DFT results

[DFT-r2SCAN] hexagonal SmRhBi intermetallic (space group P-62m, #189): mass density = 11.16 g/cm^3, energy above the convex hull of competing phases = -4 meV/atom, density of states at the Fermi level = 0.48 per eV per atom
[DFT-r2SCAN] PaUTiO6 (space group P-1): highest magnetic moment on any atom = 1.81 μB, spontaneous magnetization = 0.31 T, ferromagnetic stabilization energy relative to the lowest competing magnetic order = 3 meV per magnetic atom
[DFT-r2SCAN] VCrBeB2 (space group P42/mnm): modulus of rigidity = 194 GPa, Young's modulus (Y) = 449 GPa
[DFT-HSE06] trigonal BaGe2S5 (space group P31m, #157): computed band gap = 2.51 eV